| crystal | space group | method | remark | result |
|---|---|---|---|---|
| trigonal Ca1 O6 Sn1 Te1 | P312 | r²SCAN | signs depend on the cell's orientation | second-harmonic coefficient (d22) 0.49 pm/V |
| monoclinic Al3 Ca1 La1 O7 | P2₁ | r²SCAN | signs depend on the cell's orientation | second-harmonic coefficient (d22) 0.39 pm/V; second-harmonic coefficient (d14) -0.32 pm/V; second-harmonic coefficient (d23) -0.20 pm/V; second-harmonic coefficient (d16) 0.02 pm/V |
| NiO2 | P63mc | r²SCAN | signs depend on the cell's orientation | second-harmonic coefficient (d31) -5.42 pm/V; second-harmonic coefficient (d33) 1.25 pm/V |
| Y3CuGeS7 | P63 | r²SCAN | signs depend on the cell's orientation | second-harmonic coefficient (d33) -3.56 pm/V; second-harmonic coefficient (d31) -3.23 pm/V |